## non-crystalline InGaZnO₄ formed by cooling at 270 kelvin per picosecond, O atom (bonded to 1 In, 1 Ga and 2 Zn; 3.94 Å from the defect) at interstitial H (charge +1; as a hydroxyl; nearest metals Zn at 2.3 Å, Zn at 2.4 Å, Ga at 2.5 Å, Ga at 2.8 Å and In at 3.2 Å)
HSE06 on r2SCAN geometries results
remark: such values missed their lab check; a learned potential made the glass
C_Q (e²qQ/h) of ¹⁷O: 3.94 MHz